CsNaPuCl$_{6}$ (#163) | r2SCAN+rVV10 shifted to the HSE06 gap | refractive index at 589 nm (across c): 1.66 | refractive index at 589 nm (along c): 1.64
NaAg$_{2}$LaCl$_{6}$ (#148) | r2SCAN+rVV10 shifted to the HSE06 gap | refractive index at 589 nm (across c): 1.84 | refractive index at 589 nm (along c): 1.80